According to r2SCAN meta-GGA, Sr4Ga2Si5 (space group P2/m) has a volume of 24.9 Å³/atom.

At the r2SCAN+rVV10 level, PtPbI6 (space group C2/m, No. 12) shows a volume of 42.5 Å³/atom.

At the r2SCAN meta-GGA level, ZnCdCsF6 (space group Imma, No. 74) shows a volume of 16.9 Å³/atom.

According to r2SCAN+rVV10, CuSrK2Cl5 (space group Cmc21, No. 36) has a volume of 26.4 Å³/atom.

According to r2SCAN meta-GGA, Mg2Pt3Al5 (space group Cmc21) has a volume of 16.6 Å³/atom.

According to r2SCAN meta-GGA, Sc8CAs3Se3 (space group R-3m) has a volume of 20.9 Å³/atom.

At the r2SCAN+rVV10 level, LiGeF3 (space group R-3, No. 148) shows a volume of 13.6 Å³/atom.

At the r2SCAN meta-GGA level, Y6Sr2RaO12 (space group P-6, No. 174) shows a volume of 15.2 Å³/atom.